Formula & Space group & System & Theory & Remark & Result & experiment \\
\hline
Al3PAs2 & Imm2 & - & DFT (LDA) & doubtful: it includes the strain energy of another functional's geometry & heat of formation -0.51 eV per atom & - \\
ordered CdS$_{0.4}$Se$_{0.4}$Te$_{0.2}$ & Cm & - & PET-OMAD-S (machine-learned potential) & - & heat of formation -0.54 eV per atom & - \\
ZrIn$_{2}$Ga & P4/mmm & neutral antisite In on the Ga sublattice, 32-atom cell & r²SCAN+SOC & - & density of electronic states g(E) within roughly 0.4 eV on either side of the Fermi level 0.405 states/eV per atom & - \\
chalcopyrite In$_{0.5}$Ga$_{0.5}$As & - & - & hybrid DFT (HSE06) & - & theoretical energy gap 0.74 eV & In0.5Ga0.5As (alloy, F-43m): band gap 0.75 eV \\
Sr2Ni4MgZn5 & Cmmm & - & DFT (r2SCAN) & - & ρ 6.210 g cm⁻³; mean NN distance 2.584 Å; cell parameter a 5.443 Å; b 9.609 Å; length of lattice vector c 7.784 Å; mean nearest-neighbour (NN) distance of zinc for a coordination number of 8 2.618 Å & - \\
Y$_{2}$NiAl$_{4}$Si$_{2}$ & I4/mmm & - & PET-OMat-S (machine-learned potential) & - & elastic constant C$_{44}$ 52.47 GPa; ν$_{H}$ 0.249; longitudinal sound velocity v$_{l}$ (polycrystalline) 6.387 km s⁻¹; transverse sound velocity v$_{t}$ of the polycrystalline aggregate 3.693 km s⁻¹; elastic-constant Debye temperature T$_{D}$ 465.2 K & - \\
6H-BaFeO3 & P63/mmc & neutral O interstitial, 30-atom cell & r²SCAN+rVV10 & - & density of electronic states g(E) within roughly 0.4 eV on either side of the Fermi level 0.225 states/eV per atom; spin polarization near E$_{F}$ -85.74 %; M$_{tot}$ per cell 20 Bohr magnetons; largest on-site spin moment 3.752 Bohr magnetons & - \\
ScNbCo$_{2}$Sb$_{2}$ & Pmn2$_{1}$ & - & hybrid DFT (HSE06) & - & mean atomic volume 17.5 Å3/atom & - \\
cristobalite silica & P4$_{1}$2$_{1}$2 & Pb atom occupying a Si lattice site, 1 in 8 & r²SCAN+rVV10 & - & substitution energy E$_{sub}$ 7.75 eV & - \\
(110)-oriented B$_{4}$CO$_{4}$ surface & I$\bar{4}$ & 16.1 Å film & hybrid DFT (HSE06) & - & γ$_{surf}$ 1.16 J/m^2 & - \\
RhAu2Zn3 & P4/mmm & neutral Zn-on-Au antisite, 24-atom cell, from the pure elements & DFT (r2SCAN) & - & defect formation energy 0.32 eV & - \\
W2Rh9Zn & P4/mmm & Ga substituting for Zn, 1 in 4 & DFT-PBEsol & - & density of electronic states g(E) within roughly 0.4 eV on either side of the Fermi level 0.745 states/eV per atom & - \\
(001)-oriented ScAu$_{2}$Si surface & Cmcm & 13.9 Å film & DFT (r2SCAN) & - & electron work function 4.78 eV & - \\
Ti7WSn2C4P2 & Aem2 & far pair & MS0 & - & density of electronic states g(E) within roughly 0.4 eV on either side of the Fermi level 0.408 states/eV per atom & - \\
MgPb4S5 & Immm & neutral Pb vacancy (site 2 of 2), 30-atom cell & rVV10 & - & theoretical max. energy gap near E$_{F}$ 0.780 eV; theoretical occupied-unoccupied gap 0.000 eV & - \\
(100)-oriented LaRhNiSnAs surface & P4/nmm & 4.3 Å film & OFR2 & - & electron work function 3.87 eV & - \\